DFT results

Compound  Symmetry  System  Theory  Bulk modulus [GPa]  experiment
GaAlN2  P4/mmm  -1.2% biaxial strain in the (001) plane  DFT-PBEsol  263  -
tetragonal NbTiCN  P4/mmm, No. 123  -  MACE-MPA-0 (machine-learned potential)  303  -
hexagonal close-packed rhenium  -  at a pressure of 2 GPa  PET-OMAD-S (machine-learned potential)  336  Re (P63/mmc) at ambient pressure: bulk modulus = 372 GPa (298 K, isothermal)
ThCr2Si2-type Co₂ScSi₂  -  -  PET-OMAD-S (machine-learned potential)  162  -
Ag  Fm-3m  -  DFT-PBEsol  119  bulk modulus = 100.7 GPa (300 K)
tetragonal HfTi₂CN₂  I4/mmm, No. 139  -  DFT-PBEsol  273  -
body-centered cubic sodium  -  -  DFT-PBEsol  8  bulk modulus = 6.3 GPa (bcc)
trigonal ordered Sc₀.₅Ga₀.₅N  P3m1, No. 156  -2% isotropic strain within the (0001) plane  DFT-PBEsol  173  -